Calculated properties

[HSE06] monoclinic HfO2 [No. 14], tantalum-nitrogen pair (Ta_Hf–N_O), in its lowest form at each charge (remark: the supercell may bias an open shell's anisotropy; not checked against measurements): lowest eigenvalue of the elastic dipole tensor in charge state -1, with the Fermi level at the VBM (positive for lattice expansion) = -3.0 eV, intermediate principal double-force moment of the defect (elastic dipole, positive = expansive), charge -1, Fermi level at the top of the valence band = -2.1 eV, largest elastic dipole eigenvalue at charge -1, Fermi energy at the valence-band maximum (positive if the lattice expands) = 3.6 eV
[HSE06] rhombohedral LaAlO3 [R-3c], Mg on Al's site next to a vacancy of O, in its lowest form at each charge (remark: rough, as the host's stress is far from linear; not checked against measurements): lowest eigenvalue of the elastic dipole tensor in charge state +1, with the Fermi level at the VBM (positive for lattice expansion) = 4.4 eV, intermediate principal double-force moment of the defect (elastic dipole, positive = expansive), charge +1, Fermi level at the top of the valence band = 5.5 eV, largest elastic dipole eigenvalue at charge +1, Fermi energy at the valence-band maximum (positive if the lattice expands) = 8.3 eV
[r2SCAN] corundum (Al2O3), nitrogen-gallium pair (N_O–Ga_Al), in its lowest form at each charge (remark: the supercell may bias an open shell's anisotropy; not checked against measurements): lowest eigenvalue of the elastic dipole tensor in charge state 0 (positive for lattice expansion) = 4.4 eV, second-largest principal component of the elastic dipole tensor for charge state 0 (positive if the defect expands the lattice) = 9.8 eV, largest principal value of the elastic dipole tensor in charge state 0 (positive for lattice expansion) = 10.5 eV
[PBEsol] anatase TiO2 [No. 141], lanthanum interstitial, in the lowest form on its migration path (remark: a rival form or path lies close; not checked against measurements): lowest eigenvalue of the elastic dipole tensor in charge state +3, with the Fermi level at the VBM (positive for lattice expansion) = 37.1 eV, intermediate principal double-force moment of the defect (elastic dipole, positive = expansive), charge +3, Fermi level at the top of the valence band = 50.9 eV, largest elastic dipole eigenvalue at charge +3, Fermi energy at the valence-band maximum (positive if the lattice expands) = 52.0 eV
[DD-r2SCAN] C [Fd-3m], Ge on C's site next to Mg on C's site, in its lowest form at each charge: lowest eigenvalue of the elastic dipole tensor in charge state -1, with the Fermi level at the VBM (positive for lattice expansion) = 38.8 eV, intermediate principal double-force moment of the defect (elastic dipole, positive = expansive), charge -1, Fermi level at the top of the valence band = 63.4 eV, largest elastic dipole eigenvalue at charge -1, Fermi energy at the valence-band maximum (positive if the lattice expands) = 64.9 eV
[r2SCAN] wurtzite BeO [P63mc], interstitial Ar, in the lowest form on its migration path (remark: a rival form or path lies close; not checked against measurements): lowest eigenvalue of the elastic dipole tensor in charge state 0 (positive for lattice expansion) = 24.2 eV, second-largest principal component of the elastic dipole tensor for charge state 0 (positive if the defect expands the lattice) = 24.2 eV, largest principal value of the elastic dipole tensor in charge state 0 (positive for lattice expansion) = 48.3 eV
[DD-r2SCAN] zinc-blende AlAs [F-43m], Si on Al's site next to Si on Al's site, in its lowest form at each charge (remark: not checked against measurements): lowest eigenvalue of the elastic dipole tensor in charge state 0 (positive for lattice expansion) = -4.9 eV, second-largest principal component of the elastic dipole tensor for charge state 0 (positive if the defect expands the lattice) = -4.8 eV, largest principal value of the elastic dipole tensor in charge state 0 (positive for lattice expansion) = 1.9 eV
[DD-r2SCAN] zircon (ZrSiO4), fluorine interstitial, in the lowest form on its migration path (remark: a rival form or path lies close; not checked against measurements): lowest eigenvalue of the elastic dipole tensor in charge state +1, with the Fermi level at the VBM (positive for lattice expansion) = 3.9 eV, intermediate principal double-force moment of the defect (elastic dipole, positive = expansive), charge +1, Fermi level at the top of the valence band = 16.3 eV, largest elastic dipole eigenvalue at charge +1, Fermi energy at the valence-band maximum (positive if the lattice expands) = 19.8 eV
[r2SCAN] alpha-quartz SiO2 [No. 154], potassium-carbon pair (K_i–C_Si), in its lowest form at each charge (remark: the supercell may bias an open shell's anisotropy; not checked against measurements): lowest eigenvalue of the elastic dipole tensor in charge state 0 (positive for lattice expansion) = -3.4 eV, second-largest principal component of the elastic dipole tensor for charge state 0 (positive if the defect expands the lattice) = 8.4 eV, largest principal value of the elastic dipole tensor in charge state 0 (positive for lattice expansion) = 16.6 eV
[DD-r2SCAN] c-Si, carbon-sulfur pair (C_i–S_Si), in its lowest form at each charge: lowest eigenvalue of the elastic dipole tensor in charge state +1, with the Fermi level at the VBM (positive for lattice expansion) = -3.9 eV, intermediate principal double-force moment of the defect (elastic dipole, positive = expansive), charge +1, Fermi level at the top of the valence band = 1.0 eV, largest elastic dipole eigenvalue at charge +1, Fermi energy at the valence-band maximum (positive if the lattice expands) = 14.5 eV
[DD-r2SCAN] rock-salt MgO, vacancy-scandium pair (Vac_O–Sc_Mg), in its lowest form at each charge (remark: the pair may not be bound; the supercell may bias an open shell's anisotropy; not checked against measurements): lowest eigenvalue of the elastic dipole tensor in charge state +2, with the Fermi level at the VBM (positive for lattice expansion) = 8.9 eV, intermediate principal double-force moment of the defect (elastic dipole, positive = expansive), charge +2, Fermi level at the top of the valence band = 9.7 eV, largest elastic dipole eigenvalue at charge +2, Fermi energy at the valence-band maximum (positive if the lattice expands) = 9.7 eV
[DD-r2SCAN] monoclinic ZrO2 [P21/c], Ca on Zr's site next to Ti on Zr's site, in its lowest form at each charge (remark: not checked against measurements): lowest eigenvalue of the elastic dipole tensor in charge state -2, with the Fermi level at the VBM (positive for lattice expansion) = -1.8 eV, intermediate principal double-force moment of the defect (elastic dipole, positive = expansive), charge -2, Fermi level at the top of the valence band = 4.6 eV, largest elastic dipole eigenvalue at charge -2, Fermi energy at the valence-band maximum (positive if the lattice expands) = 13.8 eV
[HSE06] 4H-SiC [No. 186], germanium-fluorine pair (Ge_Si–F_C), in its lowest form at each charge (remark: not checked against measurements): lowest eigenvalue of the elastic dipole tensor in charge state +3, with the Fermi level at the VBM (positive for lattice expansion) = 0.7 eV, intermediate principal double-force moment of the defect (elastic dipole, positive = expansive), charge +3, Fermi level at the top of the valence band = 14.7 eV, largest elastic dipole eigenvalue at charge +3, Fermi energy at the valence-band maximum (positive if the lattice expands) = 16.8 eV
[DD-r2SCAN] rutile SnO2, indium-aluminum pair (In_Sn–Al_Sn), in its lowest form at each charge (remark: the pair may not be bound; not checked against measurements): lowest eigenvalue of the elastic dipole tensor in charge state -2, with the Fermi level at the VBM (positive for lattice expansion) = -6.1 eV, intermediate principal double-force moment of the defect (elastic dipole, positive = expansive), charge -2, Fermi level at the top of the valence band = -3.8 eV, largest elastic dipole eigenvalue at charge -2, Fermi energy at the valence-band maximum (positive if the lattice expands) = -0.8 eV
[DD-r2SCAN] ZrHfO4 [No. 7], tantalum-lanthanum pair (Ta_Hf–La_Zr), an ordered alloy, in its lowest form at each charge (remark: not checked against measurements): lowest eigenvalue of the elastic dipole tensor in charge state 0 (positive for lattice expansion) = 11.0 eV, second-largest principal component of the elastic dipole tensor for charge state 0 (positive if the defect expands the lattice) = 12.6 eV, largest principal value of the elastic dipole tensor in charge state 0 (positive for lattice expansion) = 19.6 eV
[HSE06] diamond-cubic Ge [No. 227], silver on a lattice site, in its lowest form at each charge (remark: the spin is unsure): lowest eigenvalue of the elastic dipole tensor in charge state +1, with the Fermi level at the VBM (positive for lattice expansion) = -1.6 eV, intermediate principal double-force moment of the defect (elastic dipole, positive = expansive), charge +1, Fermi level at the top of the valence band = -1.6 eV, largest elastic dipole eigenvalue at charge +1, Fermi energy at the valence-band maximum (positive if the lattice expands) = 10.8 eV